DFT results

## tetragonal Hf2Pt2AlBi (No. 122)
DFT-PBEsol results
energy of formation: -0.87 eV per atom

## (101) tetragonal U3Si surface, 9.7-Å-thick slab
DFT-r2SCAN results
surface energy: 1.75 J/m²

## (100) orthorhombic Pd5In2Ge surface (No. 55), 5.6-Å-thick slab
DFT-HSE06 results
computed band gap: 0.00 eV

## LuSn2 (Cmcm), (001) surface, 10.6 Å film
BEEF-vdW results
computed band gap: 0.00 eV